Sn3Si2 in Imma
functional: PBEsol
DOS within ~0.4 eV of E_F: 0.134 states/eV per atom

Hf2TiTe6 in R-3, neutral Hf_{Ti} defect, 36-atom cell
functional: rVV10
DOS within ~0.4 eV of E_F: 0.400 states/eV per atom

uranium dibismuthide in P4/nmm, Mg_{Bi} defect (5-fold site), 12.5% Mg
functional: PBEsol
remark: not the ground state
DOS within ~0.4 eV of E_F: 2.424 states/eV per atom
spin polarization near the Fermi level: 78.42 %
net magnetic moment of the simulation cell (spin only): 9.986 Bohr magnetons
largest local spin magnetic moment μ_spin: 2.335 Bohr magnetons

Mo3ReS4Se4 in Imm2, Sc_{Mo} defect (next to 4 S and 2 Se), 1 in 6
functional: MS0
remark: doubtful: the average over energy may be far from the value at the Fermi level itself, and can even change the other way
DOS within ~0.4 eV of E_F: 0.205 states/eV per atom

Hf2TiOs in P4/mmm
functional: BEEF-vdW
DOS within ~0.4 eV of E_F: 1.146 states/eV per atom

Y4GaAsS2 in P2/m
functional: PBEsol
DOS within ~0.4 eV of E_F: 0.358 states/eV per atom

CuGaSn2O6 in R3
functional: PBEsol
DOS within ~0.4 eV of E_F: 0.599 states/eV per atom

TaNbW2Co12 in P3m1, neutral v_{Co} defect (next to 8 Co, 2 Nb, 1 Ta and 1 W), 48-atom cell
functional: SOGGA
DOS within ~0.4 eV of E_F: 0.965 states/eV per atom
spin polarization near the Fermi level: -6.99 %
net magnetic moment of the simulation cell (spin only): 5.687 Bohr magnetons
largest local spin magnetic moment μ_spin: 0.481 Bohr magnetons

Ir3Si in I4/mcm, Rh_{Ir} defect (13-fold site), 16.7% Rh
functional: LDA
DOS within ~0.4 eV of E_F: 0.674 states/eV per atom

Sc3PdGa5 in P31m, neutral Ga_{i} defect, 27-atom cell
functional: MS0
DOS within ~0.4 eV of E_F: 0.354 states/eV per atom

MnFe3Pt4Ni8 in Pmm2, Au_{Pt} defect (site 2 of 4), 25% Au
functional: WC
DOS within ~0.4 eV of E_F: 0.857 states/eV per atom
spin polarization near the Fermi level: -45.89 %
net magnetic moment of the simulation cell (spin only): 18.81 Bohr magnetons
largest local spin magnetic moment μ_spin: 3.297 Bohr magnetons

La2Au4AgGe3 in P-4m2, neutral v_{Au} defect (site 3 of 3), 30-atom cell
functional: HSE06
DOS within ~0.4 eV of E_F: 0.332 states/eV per atom